r2SCAN+rVV10 run on isolated H adatom on Rh(110) (remark: this method missed its lab check on barriers; the slab's magnetism may be an artefact) finished: adatom migration barrier for hopping in the most favourable direction = 0.181 eV
r2SCAN+rVV10 run on single Co adatom on Cu(111) with Ni in a quarter of its top layer (remark: not checked against measurements; the added element's arrangement is assumed) finished: adatom migration barrier for hopping in the most favourable direction = 0.312 eV
rev-vdW-DF2 run on single Na adatom on θ-TaN(0001), with a full layer of NH in the places of the next N (remark: the same calculation in r2SCAN+rVV10 missed its lab check on barriers; an idealized termination) finished: adatom migration barrier for hopping in the most favourable direction = 0.278 eV
rev-vdW-DF2 run on isolated Hf adatom on clean β-Si3N4(0001) (remark: the same calculation in r2SCAN+rVV10 missed its lab check on barriers; the adatom is metastable, as it's lower once it enters or rearranges the surface; it may sink or react before it hops; the surface is metastable, as it has a lower form) finished: adatom migration barrier for hopping in the most favourable direction = 2.427 eV
HSE06//r2SCAN+rVV10 run on lone Hf ad-atom directly on GaN(10-10), with no layer in between (remark: the same calculation in r2SCAN+rVV10 missed its lab check on barriers; the adatom is metastable, as it's lower once it enters or rearranges the surface; it may sink or react before it hops) finished: adatom migration barrier for hopping in the most favourable direction = 1.408 eV
RPBE run on isolated Ag(ads) on biaxially strained W(110) (ε = −3%, compressive) (remark: not checked against measurements) finished: adatom migration barrier for hopping in the most favourable direction = 0.154 eV
r2SCAN+rVV10 run on a single C adatom on Hf(0001) (remark: this method missed its lab check on barriers; the adatom is metastable, as it's lower once it enters or rearranges the surface; it may sink or react before it hops; the program warned about an electronic state; the slab's magnetism may be an artefact) finished: adatom migration barrier for hopping in the most favourable direction = 0.999 eV
r2SCAN+rVV10 run on a single Ga adatom on Co(0001) (remark: this method missed its lab check on barriers) finished: adatom migration barrier for hopping in the most favourable direction = 0.149 eV
r2SCAN+rVV10 run on isolated Cr adatom on Ta(110) (remark: this method missed its lab check on barriers) finished: adatom migration barrier for hopping in the most favourable direction = 0.260 eV
r2SCAN+rVV10 run on isolated Cr adatom on Au(100) (remark: this method missed its lab check on barriers) finished: adatom migration barrier for hopping in the most favourable direction = 0.690 eV, activation barrier for atomic exchange between the adatom and the surface layer = 0.315 eV
HSE06//r2SCAN+rVV10 run on a single O adatom on bare InAs(110) (remark: the same calculation in r2SCAN+rVV10 missed its lab check on barriers; the saddle lies beneath the surface) finished: adatom migration barrier for hopping in the most favourable direction = 1.975 eV, Ea for hopping along the second-fastest diffusion direction = 2.093 eV
r2SCAN+rVV10 run on isolated S adatom on Al(110) (remark: this method missed its lab check on barriers; a lower route may have been missed) finished: adatom migration barrier for hopping in the most favourable direction = 0.469 eV, Ea for hopping along the second-fastest diffusion direction = 0.565 eV
PBEsol run on single adatom of N on a one-layer-thick MoSe2 sheet (remark: the same calculation in r2SCAN+rVV10 missed its lab check on barriers; the adatom is metastable, as it's lower once it enters or rearranges the surface; it may sink or react before it hops) finished: adatom migration barrier for hopping in the most favourable direction = 1.534 eV
r2SCAN+rVV10 run on Ni/Ag(111) (single adatom, 3% biaxial tensile strain) (remark: not checked against measurements) finished: adatom migration barrier for hopping in the most favourable direction = 0.068 eV
r2SCAN+rVV10 run on isolated Fe adatom on a 1T-HfS2 monolayer (remark: this method missed its lab check on barriers; may depend on the cell and k-mesh; assumes that the spin changes freely along the path) finished: adatom migration barrier for hopping in the most favourable direction = 1.168 eV
r2SCAN+rVV10 run on Ta/Pt(111) (single adatom, 3% biaxial tensile strain) (remark: not checked against measurements; the slab's magnetism may be an artefact) finished: adatom migration barrier for hopping in the most favourable direction = 0.439 eV